DFT results

crystal; space group; system; functional; remark; result
Ga-site Te in free-standing GaTe single layer; -; -; rev-vdW-DF2; such values missed their lab check; "transition level ε(0/+1) measured from the VBM 0.31 eV; transition level ε(0/+1) measured down from the CBM 1.14 eV; (+1/0) charge transition level relative to the vacuum level -5.19 eV; transition level ε(-1/0) measured from the VBM 0.84 eV; transition level ε(-1/0) measured down from the CBM 0.61 eV; (0/-1) charge transition level relative to the vacuum level -4.66 eV"
removal of OH from gaseous Ni(OH)₂ to leave Ni(OH); -; -; r²SCAN-D4//ωB97X-D3(BJ); not checked against measurements; bond dissociation energy (BDE) at 0 K 4.22 eV
gaseous ZnEt(NHtBu); -; name: (tert-butylamido)(ethyl)zinc; B2GP-PLYP-D3(BJ)//ωB97X-D3(BJ); "not checked against measurements; the ion is at best metastable"; "adiabatic electron affinity Eea -0.34 eV; vertical detachment energy (VDE) of the anion 0.36 eV"
H-terminated Si(100)-(2×1) (one H per dimer atom); -; "C atom (in C9H17HfN2; bonded to H, 2 C and Hf; one of 5 alike) of the adsorbed product of the step Si-H* + HfCp(NMe2)3 → Si-Hf(C5H5)(NMe2)2* + HNMe2, areal coverage of 0.85 per square nanometer"; HSE06 ΔSCF on r²SCAN+rVV10 geometries; "its lab check passed, but had no case like this; the product may have lower forms"; C 1s core-level binding energy (CLBE, from the surface's pre-adsorption vacuum level, aligned to one measured peak) 289.68 eV
diffusion of Mn along the fcc Cu Σ5 (210)[001] symmetric tilt GB; -; -; r2SCAN meta-GGA; this method missed its lab check; segregation energy relative to the most stable site in bulk Cu (negative = favourable) -0.30 eV
Al at the coincidence interface of Mo(110) with Ta-terminated WC-type TaN(0001); -; one solute atom per 1.05 nm², matched at 15:14 surface cells, rotated by 0.4°, TaN strained by 1.4% and -0.7%; RPBE; "not checked against measurements; an idealized interface, with no sites tried inside the TaN"; E_seg at the most favorable segregation site, relative to a substitutional site in bulk Mo (negative if bound) -0.14 eV
gaseous Te(iPr)Cl; -; name: chloro(isopropyl)tellurium; binary-encounter-Bethe (BEB) theory on Hartree-Fock orbitals with an ωB97M-V threshold; not checked against measurements; "maximum total EI cross section 16.1 Å²; electron ionization (EI) cross-section peak energy 66 eV"
cubic LuAl₂; Fd3̄m, #227; chemical (antisite) disorder, long-range order parameter S = 0.76, with 1 fully ordered and 0 fully disordered, static lattice, directionally averaged; r²SCAN + Kubo-Greenwood on PBEsol geometries; not checked against measurements; ρ0 116 μΩ cm
polar o-Hf₀.₅Zr₀.₅O₂ with 6.25% of the cations replaced by Ni and 3.12% of the O sites left vacant as compensation; -; zero external stress, random alloy modelled by one Hf₁₅Zr₁₅Ni₂O₆₂ SQS; r²SCAN+rVV10; -; "volumetric mass density 8.007 g cm⁻³; effective polar phonon frequency ω_eff 302 cm-1"
clean (110) surface of molybdenum; -; "reaction MoOF4 → MoOF4* (between the inhibitors) at a full inhibitor layer of butanethiol (bound by BuSH → C4H9S* + ½ H2; 5.9 per nm²), less one molecule per cell,, 1.54 nm² surface unit cell"; rev-vdW-DF2//r²SCAN+rVV10; "not checked against measurements; the inhibitors move aside, over an unknown barrier; the top may be a constrained point on the way into the layer"; energy of the transition state with respect to the separated reactants -0.94 eV
unsupported (111) nanosheet comprising 4 cationic layers of orthorhombic Pca21-Hf₀.₅Zr₀.₅O₂; -; polarization along c, alternating Hf and Zr planes, 1×2 supercell, 1 O²⁻ moved from the negative to the positive surface per 91 Å² cell; r²SCAN+rVV10; "not checked against measurements; the k-mesh can miss a band edge"; "depth of the bulk conduction band minimum below the vacuum level of the positive polar face 2.77 eV; electron affinity of the P− face measured from the bulk EC 2.59 eV"
solid Zn2(C10H14NO)2(Et)2 (C10H14NO has SMILES Cc1cccc(CC(C)(C)[O-])n1); -; molecular crystal, space group P1, 1 formula unit per primitive cell; rev-vdW-DF2; -; "average Zn–N bond length 2.150 Å; average Zn–O bond length 2.047 Å; average Zn–C bond length 1.986 Å; closest approach of hydrogen atoms in different molecules 2.20 Å; closest intermolecular C···H contact 2.80 Å; closest approach of carbon atoms in different molecules 3.37 Å"